At the r2SCAN+U level, Li2PbUBr8 (space group P-1) shows an effective mass of electrons at an angle of 3° to the crystallographic c axis of 13 m₀.

According to r2SCAN+U, KNaMnSi4O10 (space group P-1) has an electron effective mass at 10° from the a axis of 0.51 m₀, an effective electron mass at 19° to the [11−1] direction of 0.53 m₀ and an effective electron mass at 19° to the [111] direction of 0.56 m₀.

According to r2SCAN+U, ytterbium manganite (YbMnO3) (space group No. 185) has a c-axis electron effective mass of 12 m₀.

According to r²SCAN, ZrMnAgS4 (space group No. 74) has an electron effective mass along a of 0.78 m₀, a c-axis electron effective mass of 0.84 m₀ and an electron effective mass along b of 2.0 m₀.

According to r²SCAN, TiSc2O5 (space group No. 62) has an electron effective mass along b of 0.91 m₀ and an electron effective mass along a of 16 m₀.

According to r2SCAN+U+rVV10, CrYTlBr6 (space group No. 5) has an effective electron mass at 7° to the [101] direction of 2.3 m₀, an electron effective mass along b of 9.9 m₀ and an effective electron mass at 5° to the [10−1] direction of 29 m₀.

At the r2SCAN+rVV10 level, Y2RbCsS4 (space group No. 187) shows an effective mass of conduction electrons within the a–b plane of 0.51 m₀ and a c-axis electron effective mass of 0.65 m₀.

According to r²SCAN, Ho3PmLi4Se8 (space group No. 166) has an effective mass of conduction electrons within the a–b plane of 0.45 m₀ and a c-axis electron effective mass of 0.60 m₀.

At the r2SCAN+rVV10 level, RbGe3P3 (space group Pmc21) shows a c-axis electron effective mass of 0.35 m₀, an electron effective mass along a of 0.46 m₀ and an electron effective mass along b of 0.88 m₀.

At the r²SCAN level, silver hexafluoroantimonate(V) (AgSbF6) (space group No. 132) shows an effective mass of conduction electrons within the a–b plane of 0.54 m₀ and a c-axis electron effective mass of 0.53 m₀.

According to r²SCAN, InBaIO6 (space group No. 149) has an effective mass of conduction electrons within the a–b plane of 0.51 m₀ and a c-axis electron effective mass of 0.63 m₀.

According to r²SCAN, CdCsAsO4 (space group No. 11) has an electron effective mass at 4° from the a axis of 0.37 m₀, an electron effective mass along b of 0.39 m₀ and an effective electron mass at 4° to the ab-plane normal of 0.59 m₀.

According to r²SCAN, IrZnMg2O6 (space group No. 146) has an effective mass of conduction electrons within the a–b plane of 2.0 m₀ and a c-axis electron effective mass of 2.2 m₀.

According to r2SCAN+U, orthorhombic erbium manganite has an electron effective mass along b of 0.77 m₀, a c-axis electron effective mass of 2.9 m₀ and an electron effective mass along a of 3.6 m₀.

At the r2SCAN+rVV10 level, C14H11FN2OS (space group No. 2) shows an electron mass in a direction 3° away from the perpendicular to the b–c plane of 3.2 m₀, an effective mass of electrons at an angle of 6° to the crystallographic c axis of 11 m₀ and an electron effective mass m* along a direction tilted 6° from the reciprocal axis b* of 21 m₀.

At the r2SCAN+U level, KCo(CO3)(PO4) (space group P-1) shows an electron effective mass at 4° from the b axis of 0.53 m₀ and an electron effective mass at 7° from the a axis of 8.1 m₀.